Calculated properties

SbOCl in P21/c by r2SCAN shifted to the HSE06 gap → refractive index for 589 nm light polarised at an angle of 35° to the a-axis 2.05, b-axis refractive index at 589 nm 2.10, principal refractive index at 589 nm (axis inclined 48° to c) 2.13
monoclinic BaMo<sub>2</sub>TeO<sub>9</sub> by r2SCAN shifted to the HSE06 gap → principal refractive index at 589 nm (axis inclined 37° to c) 2.16, refractive index for 589 nm light polarised at an angle of 37° to the a-axis 2.28, b-axis refractive index at 589 nm 2.30
CsKVCl6 in Cm by r2SCAN+U+rVV10 shifted to the HSE06 gap → refractive index for 589 nm light polarised at an angle of 28° to the a-axis 2.01, principal refractive index at 589 nm (axis inclined 28° to c) 2.07, b-axis refractive index at 589 nm 2.07
RbUH<sub>2</sub>Br<sub>8</sub> in #2 by r2SCAN+rVV10 shifted to the HSE06 gap → refractive index for 589 nm light polarised at an angle of 31° to the a-axis 1.86, principal refractive index at 589 nm (36° from b) 1.88, principal refractive index at 589 nm (axis inclined 35° to c) 1.92
SrMgSbI in #166 by r2SCAN+rVV10 shifted to the HSE06 gap → ordinary refractive index at 589 nm 2.79, n (E ∥ c, λ = 589 nm) 2.68
C6H14Cl4N4 in Pnnm by r2SCAN+rVV10 shifted to the HSE06 gap → refractive index at 589 nm for light polarized along a 1.81, b-axis refractive index at 589 nm 1.71, n (E ∥ c, λ = 589 nm) 1.87
MoTeSe in #160 by r2SCAN+rVV10 shifted to the HSE06 gap → ordinary refractive index at 589 nm 5.55, n (E ∥ c, λ = 589 nm) 3.84
TlNiPuF6 in P-31c by r2SCAN+U shifted to the HSE06 gap → ordinary refractive index at 589 nm 1.57, n (E ∥ c, λ = 589 nm) 1.54
conichalcite calcium copper arsenate hydroxide by r2SCAN shifted to the HSE06 gap → refractive index at 589 nm for light polarized along a 1.83, b-axis refractive index at 589 nm 1.79, n (E ∥ c, λ = 589 nm) 1.78 [experiment: refractive index = 1.78 (conichalcite, at 589 nm, least principal value, natural sample from Guchab), refractive index = 1.846 (conichalcite, single crystal, at 589 nm, greatest principal value, natural crystal, minor V for As)]
WMo<sub>2</sub>Se<sub>6</sub> in #187 by r2SCAN shifted to the HSE06 gap + SOC → ordinary refractive index at 589 nm 4.65, n (E ∥ c, λ = 589 nm) 3.24
Na<sub>4</sub>Tl<sub>3</sub>AgO<sub>8</sub> in #12 by r2SCAN shifted to the HSE06 gap → refractive index for 589 nm light polarised at an angle of 5° to the a-axis 2.27, n (λ = 589 nm, E nearly ⊥ ab) 2.61, b-axis refractive index at 589 nm 2.71
Na<sub>2</sub>Rh<sub>2</sub>ZrO<sub>6</sub> in #12 by r2SCAN shifted to the HSE06 gap → index of refraction at 589 nm for light polarized perpendicular to the ab-plane 1.99, b-axis refractive index at 589 nm 2.30, refractive index at 589 nm for light polarized along a 2.32
iodyl fluoride in #19 by r2SCAN shifted to the HSE06 gap + SOC → refractive index at 589 nm for light polarized along a 2.07, b-axis refractive index at 589 nm 2.22, n (E ∥ c, λ = 589 nm) 2.14
cobalt hydroxide fluoride in #160 by r2SCAN+U+rVV10 shifted to the HSE06 gap → ordinary refractive index at 589 nm 1.62, n (E ∥ c, λ = 589 nm) 1.59
CuHF<sub>3</sub> in #14 by r2SCAN shifted to the HSE06 gap → b-axis refractive index at 589 nm 1.45, refractive index for 589 nm light polarised at an angle of 18° to the a-axis 1.49, principal refractive index at 589 nm (axis inclined 15° to c) 1.54
LiAc<sub>2</sub>MoO<sub>6</sub> in #14 by r2SCAN+U shifted to the HSE06 gap → n (λ = 589 nm, E nearly ⊥ ab) 1.88, refractive index for 589 nm light polarised at an angle of 8° to the a-axis 2.09, b-axis refractive index at 589 nm 2.16